{"formula": "gas-phase dissociative electron attachment e⁻ + AlMe(O2CH) → AlMe + O2CH⁻", "xc": "CCSD(T)//ωB97X-D3(BJ)", "remark": "not checked against measurements", "0 K thermochemical threshold energy [eV]": 0.72}
{"formula": "gas-phase dissociative ionization e⁻ + AsHPh → AsPh + H⁺ + 2 e⁻", "xc": "ωB97M-V//ωB97X-D3(BJ)", "remark": "not checked against measurements", "0 K thermochemical threshold energy [eV]": 16.35}
{"formula": "dissociative (e,2e) reaction of gas-phase ReO2F leading to neutral ReOF and the O⁺ ion", "xc": "CCSD(T)//ωB97X-D3(BJ)", "remark": "not checked against measurements; a large triples correction", "0 K thermochemical threshold energy [eV]": 20.46}
{"formula": "the gas-phase ion-pair formation e⁻ + MoMeF5 → MoMeF4⁺ + F⁻ + e⁻", "xc": "ωB97M-V//ωB97X-D3(BJ)", "remark": "not checked against measurements; a ground state's spin is unsure", "0 K thermochemical threshold energy [eV]": 9.17}